{"compound": "amorphous InGaZnO4 (a-InGaZnO4)", "system": "Ga atom (bonded to 5 O; to 4 O without the defect; 2.56 Å from the defect) at an O vacancy holding two H (charge +2; as one H on metal and a hydroxyl; the missing O was bonded to 1 In and 2 Ga; nearest metals Ga at 1.9 Å, Ga at 2.1 Å, In at 2.3 Å, Zn at 2.9 Å and Zn at 3.1 Å)", "method": "LAK on r2SCAN geometries", "remark": "such values missed their lab check; a learned potential made the glass; includes a lasting rearrangement of the glass", "quadrupole coupling C_Q of ⁷¹Ga [MHz]": -29.1}